Relaxed structures from a DFT study of the reaction Cl* + H* → HCl(g) (recombinative desorption) at two bonded surface atoms (C-Cl and C-H) on otherwise H-covered diamond(110)

They can include metastable forms and reference structures, such as a clean host or a free molecule. Learned potentials proposed many of the starting structures, and made any amorphous part.

A slab (C96ClH47), relaxed in r2SCAN+rVV10 with the first 48 atoms held:
144
Lattice="10.0618 0 0 0 10.6722 0 0 0 20" pbc="T T F"
H 0 0.266 6
H 2.515 0.266 6
H 5.031 0.266 6
H 7.546 0.266 6
H 1.258 2.402 6
H 3.773 2.402 6
H 6.289 2.402 6
H 8.804 2.402 6
H 0 3.823 6
H 2.515 3.823 6
H 5.031 3.823 6
H 7.546 3.823 6
H 1.258 5.96 6
H 3.773 5.96 6
H 6.289 5.96 6
H 8.804 5.96 6
H 0 7.381 6
H 2.515 7.381 6
H 5.031 7.381 6
H 7.546 7.381 6
H 1.258 9.517 6
H 3.773 9.517 6
H 6.289 9.517 6
H 8.804 9.517 6
C 0 0.889 6.882
C 2.515 0.889 6.882
C 5.031 0.889 6.882
C 7.546 0.889 6.882
C 1.258 1.779 6.882
C 3.773 1.779 6.882
C 6.289 1.779 6.882
C 8.804 1.779 6.882
C 0 4.447 6.882
C 2.515 4.447 6.882
C 5.031 4.447 6.882
C 7.546 4.447 6.882
C 1.258 5.336 6.882
C 3.773 5.336 6.882
C 6.289 5.336 6.882
C 8.804 5.336 6.882
C 0 8.004 6.882
C 2.515 8.004 6.882
C 5.031 8.004 6.882
C 7.546 8.004 6.882
C 1.258 8.893 6.882
C 3.773 8.893 6.882
C 6.289 8.893 6.882
C 8.804 8.893 6.882
C 0 -0.001 8.123
C 1.258 2.67 8.125
C 3.772 2.669 8.125
C 6.29 2.669 8.125
C 8.804 2.67 8.125
C 5.031 3.549 8.14
C 0 3.557 8.125
C 2.516 3.558 8.125
C 7.546 3.558 8.125
C 1.258 6.226 8.125
C 3.775 6.224 8.127
C 6.286 6.224 8.127
C 8.804 6.226 8.125
C 0 7.113 8.125
C 2.516 7.113 8.125
C 5.031 7.113 8.126
C 7.546 7.113 8.125
C 1.256 9.785 8.123
C 3.773 9.784 8.124
C 6.289 9.784 8.123
C 8.805 9.785 8.123
C 2.515 10.67 8.123
C 5.031 10.669 8.122
C 7.547 10.67 8.123
C 0 0.892 9.384
C 2.513 0.89 9.384
C 5.031 0.888 9.38
C 7.549 0.89 9.384
C 1.256 1.775 9.385
C 3.772 1.769 9.373
C 6.29 1.769 9.373
C 8.805 1.775 9.385
C 2.516 4.449 9.388
C 7.546 4.449 9.388
C 0 4.45 9.387
C 5.031 4.463 9.436
C 1.258 5.334 9.388
C 3.769 5.338 9.398
C 6.292 5.338 9.398
C 8.804 5.334 9.388
C 0 8.008 9.385
C 2.513 8.012 9.383
C 5.031 8.01 9.386
C 7.549 8.012 9.383
C 1.256 8.893 9.383
C 3.773 8.893 9.384
C 6.289 8.893 9.384
C 8.805 8.893 9.383
C 1.257 2.684 10.616
C 3.76 2.663 10.613
C 6.302 2.663 10.614
C 8.805 2.684 10.616
C 0 3.54 10.617
C 2.514 3.536 10.615
C 5.031 3.474 10.64
C 7.548 3.536 10.615
C 1.259 6.248 10.617
C 8.803 6.248 10.616
C 3.764 6.259 10.616
C 6.298 6.259 10.616
C 0 7.098 10.617
C 2.511 7.109 10.611
C 5.031 7.103 10.618
C 7.551 7.109 10.611
C 1.257 9.801 10.615
C 3.773 9.802 10.616
C 6.289 9.802 10.616
C 8.805 9.801 10.615
C 0 10.655 10.616
C 2.514 10.653 10.616
C 5.031 10.655 10.615
C 7.547 10.653 10.616
H 0 0.579 11.531
H 2.511 0.575 11.533
H 5.031 0.58 11.531
H 7.551 0.575 11.533
H 3.746 2.049 11.512
H 6.316 2.049 11.512
H 1.257 2.089 11.532
H 8.805 2.089 11.532
H 0 4.135 11.533
H 2.526 4.125 11.532
H 7.536 4.125 11.532
H 1.266 5.654 11.534
H 3.75 5.671 11.526
H 6.312 5.671 11.526
H 8.796 5.654 11.534
H 0 7.694 11.532
H 2.509 7.704 11.527
H 5.031 7.696 11.535
H 7.553 7.704 11.527
H 1.256 9.204 11.529
H 3.774 9.205 11.53
H 6.287 9.205 11.53
H 8.806 9.204 11.529
Cl 5.031 4.068 12.493
